When a 2D form of 2H-VTe<sub>2</sub> (layer count 4) is calculated with rev-vdW-DF2, the Fermi-level density of states is 0.283 states/eV per atom, the spin polarisation near the Fermi level is -39.26 % and the largest local spin magnetic moment μ<sub>spin</sub> is 0.925 μ_B.

When a (111) film of NiAs2 (about 10 Å thick) is calculated with GGA-PBE, the calculated band gap is 0.00 eV.

When S<sub>Se</sub><sup>0</sup> (next to 1 Hf and 2 Pt) in Hf1 Pt1 S2 Se2 in Pm (24-atom supercell) is calculated with rev-vdW-DF2, the average outward relaxation of the first-neighbor shell around the defect is -0.011 angstrom and the greatest distance moved by any host atom is 0.032 angstrom.

When the (110) face of zinc blende CdTe in F-43m (9.4 Å slab) is calculated with LDA, the calculated E<sub>g</sub>^dir is 1.214 eV. As measured, bulk CdTe (F-43m) has a band gap of 1.47 eV (direct).

We ran LDA on Co1 Ir3 Si4 in Pm and found that its E<sub>form</sub> is -0.70 eV per atom.

When H<sub>i</sub><sup>0</sup> in Ba2 Br1 Cl1 F2 in P4mm (24-atom supercell) is calculated with GGA-PBEsol, the calculated largest energy gap near the Fermi level is 1.525 eV and the calculated ε(lowest unoccupied) − ε(highest occupied) is 1.478 eV.

When Si4 Ta1 Ti1 in F222 is calculated with optB88-vdW (remark: doubtful: it includes the strain energy of another functional's geometry), the E<sub>form</sub> is -0.34 eV per atom.

We ran PW91 on a (110)-oriented film of Cl1 Li1 (thickness ≈ 7 Å) and found that its IP is 6.83 eV.

When Vac<sub>Ti</sub><sup>0</sup> in Fe1 O3 Ti1 in R3c (40-atom supercell) is calculated with GGA-PBE (remark: doubtful), the total magnetic moment per cell is 0.427 μ_B and the largest local spin magnetic moment μ<sub>spin</sub> is 3.631 μ_B.

When a 2D form of Bi1 Sb1 Te3 in R3m (1-layer) is calculated with PET-OMAD-S+D3(BJ) (machine-learned potential), the energy of cleavage is 0.76 J/m2.

We ran r²SCAN on the (110) face of thortveitite (Sc<sub>2</sub>Si<sub>2</sub>O<sub>7</sub>) (5.1 Å slab) (remark: doubtful: it includes the strain energy of another functional's geometry) and found that its E<sub>surf</sub> is 1.13 J/m2.

We ran HSE06@PBE on the (001) face of rutile SnO<sub>2</sub> in P4<sub>2</sub>/mnm (8.0 Å slab) and found that its EA is 5.68 eV. When SnO2 (P42/mnm) is measured, the electron affinity is 4.8 eV.

When the (110) surface of zinc-blende InSb in F-43m (11.5 Å film) is calculated with WC, the IP is 4.42 eV. As measured, it has an ionisation energy of 4.77 eV (single crystal, (110) face, 300 K, p-type, 5e14 cm-3, photoelectric emission).

When Al6 As3 P1 Sb2 in Pm is calculated with PET-OMat-S (machine-learned potential), the bulk elastic modulus is 62 GPa.

When the (110) surface of rock-salt MgSe in Fm-3m (3.9 Å film) is calculated with GGA-PBE, the IP is 5.32 eV.

We ran PW91 on a 2D form of Se1 Te1 Zr1 in P3m1 (layer count 3) (remark: doubtful) and found that its vacuum work function is 4.86 eV.

We ran GGA-PBEsol on the (001) face of rock salt ZrN in Fm-3m (15.9 Å slab) and found that its DOS within ~0.2 eV of E<sub>F</sub> is 0.339 states/eV per atom.

We ran r²SCAN on the (100) surface of CoNi2Si6 in Immm (5.6 Å film) and found that its vacuum work function is 5.01 eV.

We ran rev-vdW-DF2 on a sheet of In3GaS4 in Cm (2 layers) (remark: doubtful) and found that its EA is 5.10 eV.

We ran GGA-PBE on the (0001) face of hexagonal La<sub>2</sub>O<sub>3</sub> in P-3m1 (6.2 Å slab) and found that its mean nearest-neighbour distance is 2.433 angstrom, its extent of the slab's atomic coordinates along the surface normal is 4.290 angstrom and its separation of the closest pair of atoms is 2.356 angstrom.

When Al3 Ga1 Ge4 Sr4 in P-6m2 is calculated with SevenNet-l3i5 (machine-learned potential), the volume is 25.7 A^3/atom.

When Hg3Sb2S2Cl8 in C2/m is calculated with r2SCAN+D3(BJ), the mean bond length at the Sb site for 7-fold coordination is 2.831 angstrom.

We ran HSE06@PBE on the (010) face of monoclinic LiYO<sub>2</sub> in P2<sub>1</sub>/c (6.1 Å slab) and found that its IP is 5.79 eV.

We ran GGA-PBEsol on Co<sub>Fe</sub> (8-fold site) in xifengite (Fe<sub>5</sub>Si<sub>3</sub>) (substituted fraction x = 1/20) and found that its DOS within ~0.4 eV of E<sub>F</sub> is 0.866 states/eV per atom, its spin polarisation near the Fermi level is -35.56 %, its total magnetic moment per cell is 27.94 μ_B and its largest local spin magnetic moment μ<sub>spin</sub> is 1.685 μ_B.